{"formula": "hexagonal B1 N1", "sg": "#194", "case": "layered hexagonal, tensile strain along [101̄0], remaining stress components relaxed to zero", "xc": "r2SCAN+rVV10", "stiffness of the softest long-wavelength acoustic wave (at 15% tensile strain) [GPa]": 7.3}